First-principles data

DFT-r2SCAN gives Au diffusion via vacancies in Ti$_3$SiC$_2$ (space group #194) (on Si's site, paired with a vacancy of Si) (remark: this method missed its lab check) an activation energy of diffusion at a fixed vacancy concentration of 0.55 eV.
HSE06 on r2SCAN geometries predicts that an O atom (bonded to 3 In; 3.76 Å from the defect) at interstitial H (charge -1; as a hydroxyl; nearest metals Ga at 2.3 Å, Ga at 2.6 Å, In at 2.6 Å, Ga at 2.6 Å and In at 2.7 Å) in amorphous InGaO_x (In/Ga = 1/1) (remark: such values missed their lab check; a learned potential made the glass; metals trap two of the electrons, and in HSE06 such forms are almost never as stable as charge +1; includes a lasting rearrangement of the glass) has a ¹⁷O quadrupolar coupling constant C_Q of 5.19 MHz.
r2SCAN+rVV10 gives the removal of one surface atom as GeF(g) on Ge(111):H, one H on each top Ge atom, after substituting F for 0.8 H per nm² (1.25 nm² cell) (remark: not checked against measurements; an upper bound) a minimum removal energy over the sites sampled, any ligands coming from the surface of 4.91 eV.
harmonic transition-state theory on optB88-vdW//rev-vdW-DF2 gives HCOOH(a) → COOH(a) + H(a) on the Mo(321) surface with a preadsorbed bromine density of 6.3 atoms/nm² (1.11 nm² cell) (remark: the same calculation in rev-vdW-DF2 missed its lab check on clean surfaces' barriers) a log₁₀ of the forward rate constant k$_f$ (s⁻¹) at 200 °C of 8.7, a log₁₀ of the forward rate constant k$_f$ (s⁻¹) at 300 °C of 9.4, a log₁₀ of the forward rate constant k$_f$ (s⁻¹) at 400 °C of 9.9 and a log10 of the backward rate constant in site⁻¹ s⁻¹ at 300 °C and unit coverages of 3.8.
r2SCAN+rVV10 predicts that the band of the bend of NH bonded to two Si (the lower in wavenumber of 2 such; 2 modes per cell) at the reacting site before the step N-H* + MoF6 → N-MoF5* + HF on β-Si$_3$N$_4$(0001) with surface densities of 6.0 nm⁻² for NH$_2$ and 6.0 nm⁻² for NH (1.5 nm² cell) (remark: not checked against measurements; other bonds also changed, which the equation doesn't show) has an I$_{IR}$ per cell (E ⊥ surface) of 0.4 km/mol.
HISS gives a single aluminum vacancy near the interface of fully strained Al$_{0.5}$Ga$_{0.5}$N on (0001)-oriented GaN (3.5 Å into the Al0.5Ga0.5N from interface 2, the N face, (000-1), of GaN against Al0.5Ga0.5N, at a site bonded to 4 N, Fermi level at the VBM of GaN, against fcc Al) (remark: one site in one model; the defect moves or rebonds away from this site; not converged with the cell's size; a hybrid's energy for a metal is a doubtful reference; not checked against measurements) a formation energy of the +4 charge state of 6.91 eV and a formation energy of the +3 charge state of 7.22 eV.
r2SCAN on r2SCAN+rVV10 geometries predicts that a freestanding HfO$_2$ membrane with (010) faces and 6 cation layers, derived from the polar oIII polymorph (Pca2_1) (polar axis c, 2×1 cell, bare, doped with 2 Gd for Hf and 1 O vacancy per 53 Å² cell, dopants in the middle layers) (remark: not checked against measurements; includes the doped film's leaving its phase) has an energy of solution of bixbyite Gd$_2$O$_3$ with formation of monoclinic HfO$_2$ of -0.424 eV per Gd.
r2SCAN with HSE06 band edges gives a substitutional Ta impurity at the Mg site in MgZn$_7$Se$_8$ (space group #216) (an ordered alloy) (remark: such peaks were too low in GaN) a PL band maximum ħω_max for radiative capture of a CBM electron in charge state +2 of 1.24 eV.
r2SCAN+rVV10 predicts that polar o-HfO$_2$ with 12.5% of the cations replaced by Gd and 3.12% of the O sites left vacant as compensation ((111) film at -2% biaxial strain, one quasi-random Hf28Gd4O62 cell, lowest unconstrained path found for polarization reversal in 32 formula units) (remark: not checked against measurements) has an activation barrier for ferroelectric switching of 54.4 meV per formula unit.
transition-state theory on RPBE//r2SCAN+rVV10 gives the reaction N-TiCl3* + N2H4 → N-TiCl2(NHNH2)* + HCl (co-reactant's ligand exchange; following N-H* + TiCl4 → N-TiCl3* + HCl; the grafted Ti is bonded to one N and two NH of the surface) on TiN(111), with a full layer of NH in the places of the next N (0.93 nm² cell) (remark: r2SCAN+rVV10 missed its lab check on barriers) a log10 of the number of barrier crossings per second per free site from the gas at 1 Torr, 200 °C of -8.5, a log10 of the number of barrier crossings per second per free site from the gas at 1 Torr, 300 °C of -6.6, a log10 of the number of barrier crossings per second per free site from the gas at 1 Torr, 400 °C of -5.3, a log₁₀ of the first-order rate constant for reaction from the adsorbed state, in s⁻¹, at 100 °C of -4.2, a log₁₀ of the first-order rate constant for reaction from the adsorbed state, in s⁻¹, at 200 °C of -0.5 and a log₁₀ of the first-order rate constant for reaction from the adsorbed state, in s⁻¹, at 300 °C of 1.8.
r2SCAN on r2SCAN+rVV10 geometries gives a Hf atom (bonded to H and 8 C, and to 4 Ru of the surface) of intact adsorbed HfCp2Me2 on clean Ru(0001) surface (coverage 0.99 per nm²) (remark: partly dissociated, with a bond stretched by over 18%) a Bader atomic charge q(Hf) in the electronic ground state of 1.85 e, a q$_{Bader}$(Hf) with the core hole (hole charge included) of 1.51 e and an extra electrons in the adsorbate's Bader volumes with the core hole relative to the ground state (overestimate of charge transfer) of 1.15.
DFT-HSE06 gives an O vacancy (charge +1; the missing O was bonded to 2 Ga and 2 Zn; nearest metals Ga at 1.8 Å, Zn at 2.2 Å, Zn at 2.4 Å, Ga at 3.0 Å and Zn at 3.1 Å) in a-InGaZnO (In:Ga:Zn = 1:3:6) (remark: not checked against measurements; a learned potential made the glass; it may ionize in a larger cell) a relative energy referenced to the average of the two adjacent charge states (if positive, not stable at any Fermi level) of 1.21 eV.
HISS + transition-state theory with r2SCAN prefactors gives an O vacancy in amorphous InGaZnO4 (mean over sites) (remark: a learned potential made the glass; not checked against measurements) a lg(k/s⁻¹) of lowest-barrier vacancy hopping at 100 °C in charge state +2 of 3.2.
LDA on r2SCAN+rVV10 geometries gives a short-circuited Pt(111)/wurtzite Al$_{0.67}$Sc$_{0.33}$N(0001)/Pt(111) capacitor (8 cation planes thick, ordered alloy with zigzag chains of the rarer cation, fcc Pt strained to fit the film, abrupt single-domain model, with Nb in place of the metal of the electrode's first plane at its top interface, polarized toward the top interface) (remark: not checked against measurements; an electrode reconstructed) an out-of-plane electric field E$_z$ inside the film (negative if antiparallel to P) of -1.0 MV/cm.
PBE0-D3(BJ)/SMD//B3LYP-D4 predicts that the aqueous cleavage of the Si-O bond of Si(OSiH3)F2-OSiH3 (a cluster model of SiO2) by HF2⁻ (4 further explicit waters, etchant at 1 mol/L, associative path) (remark: this method missed its lab check; rough, as its top isn't a saddle) has a Gibbs free energy of activation ΔG‡ at 25 °C for the greatest climb from the reactants or any previously reached minimum of 32.8 kJ mol⁻¹ and a decadic logarithm of the Eyring–Polanyi rate per bond in s⁻¹ at 25 °C with etchant at 1 mol dm⁻³ of 7.1.
r2SCAN+rVV10 gives monolayer α-In$_2$Se$_3$-type In$_2$Se$_2$Te whose planes run Se, In, Te, In, Se from the bottom (in a form with sixfold metals and the middle anion centred (AbCaB), on its own relaxed lattice) (remark: not checked against measurements) a ΔE$_{tot}$ w.r.t. the polar polymorph of -16.61 meV per 5-atom cell.
r2SCAN+rVV10 predicts that the etch step *GaCl2 + Cl2(g) → *GaCl2-Cl + Cl (on 1 N), where Cl is shared with Ga (Cl2 splitting its Cl-Cl bond; once the site has reacted with 2 Cl2) on adsorbate-free GaN(10-10) (0.99 nm² cell) (remark: the reference surface relaxed to a lower form; the saddle covers only a later part of the step; the site starts with other ligands than the equation's; charges from the smooth valence density) has an overall Bader (AIM) charge on the atoms of gas-phase origin at the TS geometry of -0.59 e.
PBE0-D3(BJ)/SMD//B3LYP-D4 gives Si-Br bond cleavage in Si(SiH$_3$)$_3$-Br (cluster model of halogen-etched Si) by aqueous HF$_2$⁻ (2 further explicit waters, etchant at 1 mol/L, associative path) (remark: this method missed its lab check; no saddle was found, so a constrained structure stands in for it) a G$_{rel}$ of the 1st TS (forming Si–F bond, 25 °C, zero at separated reactants) of 33.7 kJ mol⁻¹ and a ΔG‡(TS2) with respect to the separated reactants for Si–Br bond scission at 25 °C of -7.6 kJ mol⁻¹.
r2SCAN-D4/SMD//B3LYP-D4 with no outer waters gives the aqueous conversion of [TiO(C2H3O2)2(OH)2]²⁻ (distorted octahedral, singlet, ligand bound by 3 carboxyl O) to [TiO(C2H3O2)2(OH)2]²⁻ (square pyramidal, singlet, ligand bound by 2 carboxyl O) (ligand, in any protonation state: acetate) (remark: not checked against measurements) a standard ΔG at 25 °C of 7.5 kJ mol⁻¹.
DFT-r2SCAN predicts that an O atom (bonded to 2 In and 2 Zn; 3.15 Å from the defect) at an O vacancy (charge 0; the missing O was bonded to 1 In and 3 Zn; nearest metals In at 1.9 Å, Zn at 2.0 Å, Zn at 2.3 Å, Zn at 2.4 Å and In at 2.9 Å) in amorphous InZnO_x (In/Zn = 1/1) (remark: such values missed their lab check; a learned potential made the glass; it may ionize in a larger cell; the sign means little, as η is near 1) has a ¹⁷O quadrupolar coupling constant C_Q of -1.65 MHz and an EFG asymmetry parameter η of 0.92.
DFT-r2SCAN gives a substitutional Cr impurity at the Ti site in anatase (TiO$_2$) (net spin 2 μB at charge +2 and 1 μB at charge +1) (remark: the same atoms are lower as another defect; the spin is unsure; the host itself traps this carrier about as well; this method missed its lab check) a charge-state transition level (1+/2+) referenced to the VBM of 0.04 eV and a charge-state transition level (1+/2+) under the CBM of 2.49 eV.
HSE06 on r2SCAN+rVV10 geometries gives tetragonal P42/nmc ZrO$_2$ with Be substituting 3.12% of the cation sites and charge-compensating vacancies on 1.56% of the O sites (clamped to the polar phase's (001) plane at 0% biaxial strain, in its own lowest orientation, one quasi-random Zr31BeO63 cell) (remark: not checked against measurements) a highest occupied energy level vs. that of the ferroelectric Pca2_1 film, aligned on the anions of -0.11 eV and a conduction band edge relative to that of the polar Pca21 film, with levels aligned at the anions of 0.31 eV.
HSE06//r2SCAN+rVV10 gives the removal of one surface atom as TiF4(g) on SrO-terminated tetragonal SrTiO$_3$(001), initially clean, with 7.4 HF nm⁻² adsorbed (1.21 nm² cell) (remark: not checked against measurements; a rebuilt layer, which a real surface needn't reach; an upper bound) a minimum removal energy over the sites sampled, any ligands coming from the surface of 4.85 eV.
LAK on r2SCAN+rVV10 geometries predicts that MoS$_2$ (2H polytype, P63/mmc) containing 7.7×10²⁰ Os atoms per cm³ on 4.17% of its Mo lattice sites (bulk layered crystal, periodic array of neutral dopants, at the undoped r2SCAN+rVV10 lattice, site symmetry mm2, no spin-orbit coupling) (remark: not checked against measurements) has an energy of the lowest VBM-derived level in the doped crystal relative to the undoped VBM of -0.078 eV, a share of the valence-band-edge spectral weight in the lowest split level of 85 %, an energy shift upon doping of the second-lowest component of the split valence band maximum of 0.172 eV and a spectral weight carried by the second-lowest component of the split valence band maximum of 12 %.